a-SiO2 with 4.1 surface OH sites per nm², band of the bend of OH bonded to Si (the 2nd highest in wavenumber of 3 such; one mode per cell) at the reacting site after the step O-H* + SiMe2(NMe2)2 → O-SiMe(NMe2)2* + CH4, 1.5 nm² surface cell
functional: rev-vdW-DF2
remark: not checked against measurements; one small patch, and a learned potential made the glass; the product may have lower forms
infrared intensity I⊥ (per cell, field perpendicular to the surface plane): 8.4 km/mol

clean 2×1-reconstructed Si(001) surface, band of the wag of SiH2 bonded to C and Ge (mixed with the rock of CH3 bonded to Si; one mode per cell) at the reacting site after the step SiH3CH3(g) → SiH2CH3* + H* (at the two atoms of one dimer (bare Si and bare Ge)), 2.4 nm² surface cell
functional: DFT (PBEsol)
remark: not checked against measurements; the product may have lower forms; rough, from few k-points
IR intensity per cell summed over both in-plane directions: 28 km/mol